* β-silicon nitride [P63/m, #176], pair made of a phosphorus substitutional on silicon and a phosphorus substitutional on silicon, charge -1, spin 1/2, about C1 symmetry, nucleus: N with 2 Si at 1.73 Å and 1 P at 1.76 Å, 1.76 Å from the atom with the most spin: r2SCAN on HSE06 geometries (remark: this charge is never the stable one) quadrupolar coupling constant CQ for nitrogen-14 -2.84 MHz, Voronoi spin population of the atom 0.057 electrons